{"formula": "Ru2Si", "sg": "Pnma", "case": "0.2 at.% Si-rich", "xc": "PBEsol + transition-state theory with r²SCAN vibrations", "remark": "the same calculation in r2SCAN missed its lab check on diffusion in compounds; a lower path may exist", "Ea of the net-transport (non-tracer) diffusivity of Si along b at 300 °C [eV]": 2.50, "log₁₀ of the b-axis Si diffusivity for net mass transport (not the tracer diffusivity) in cm²/s at 100 °C": -39.6, "log₁₀ of the b-axis Si diffusivity for net mass transport (not the tracer diffusivity) in cm²/s at 300 °C": -27.8, "log₁₀ of the b-axis Si diffusivity for net mass transport (not the tracer diffusivity) in cm²/s at 400 °C": -24.5}
{"formula": "the reaction Ti(NH2)* → Ti* + NH2* on N/Ti-terminated TiN(100)", "xc": "r²SCAN+rVV10//rev-vdW-DF2", "remark": "the same calculation in rev-vdW-DF2 missed its lab check", "forward barrier Ea,fwd, referenced to the adsorbed reactant [eV]": 1.82}
{"formula": "wurtzite ZnO (10-10) slab model (space group P63mc, 2 cation layers, no substrate)", "case": "without adsorbed species", "xc": "HSE06 on r²SCAN+rVV10 geometries", "remark": "not checked against measurements; the film left that phase as it relaxed, and what it became depends on the search; the k-mesh can miss a band edge", "ionization energy averaged over both surfaces [eV]": 6.71, "mean electron affinity of the two faces [eV]": 3.76, "calculated bandgap (counting any surface states) [eV]": 2.94}
{"formula": "NbCl5 adsorbed on Ru(0001), with a quarter layer of O in hcp hollows (2×2)", "case": "coverage 0.99 per nm², intact", "xc": "r²SCAN+rVV10", "d_min(Cl_ads-Ru_surf) [Å]": 2.46, "d_min(Nb_ads-O_surf) [Å]": 2.04, "maximum adsorption-induced Nb–Cl bond length change [Å]": 0.393}
{"formula": "m-ZrO2(010) with TiN(001) top and bottom electrodes and 5.5 additional O atoms per nm²", "case": "O atom (bonded to 1 Ti at 1.98 Å and 2 Zr at 2.08 to 2.17 Å; 0.9 Å from the defect's centre; 2.0 Å into the monoclinic ZrO2(010) from the electrode's outer plane) at an O vacancy (2.0 Å into the monoclinic ZrO2(010) from the electrode's outer plane) in a stack", "xc": "r²SCAN ΔSCF", "remark": "atoms' shifts narrowly missed their lab check; one small model of the interface; includes a wider rearrangement of the stack; atoms move off their sites; the defect has rebonded away from its first site; the oxide's binding energies are probably too high", "O 1s CEBE (zero at EF, scale calibrated to one measured line) [eV]": 530.31}
{"formula": "a-In-Ga-O (In:Ga = 1:1) containing an O_i defect", "case": "site forming a peroxide in charge state 0, one O bonded to Ga (1.90 Å) and two In (2.18 and 2.53 Å), the other to two In (2.13 and 2.43 Å)", "xc": "HSE06 (relaxed in HSE06)", "remark": "a learned potential made the glass; not checked against measurements, and a related check on crystals missed; the RPA puts such levels lower in energy; one site in one model", "(2−/0) defect level below the bottom of the conduction band [eV]": 0.99}
{"formula": "tmeda adsorbed on Si-terminated CoSi2(111) precovered with 2.7 Co per nm²", "case": "1.12 nm² cell, tmeda: tetramethylethylenediamine", "xc": "rev-vdW-DF2", "remark": "this method missed its lab check on clean surfaces", "ΔE_ads (negative for stable adsorption) [eV]": -2.27, "shift in adsorption energy vs. the clean surface (positive if weaker) [eV]": -0.63}
{"formula": "glassy SiO2", "case": "reaction Si-O + HCl → Si-Cl + H-O of one molecule with one Si-O bond, for one representative 1.62 Å Si–O bond, attacked Si coordinated by 4 O, leaving O by 2 Si, Si–O–Si angle 140°", "xc": "r²SCAN+rVV10", "remark": "a learned potential made the glass", "ZPE(pre-reaction complex) − ZPE(free molecule) − ZPE(empty glass) [eV]": 0.03}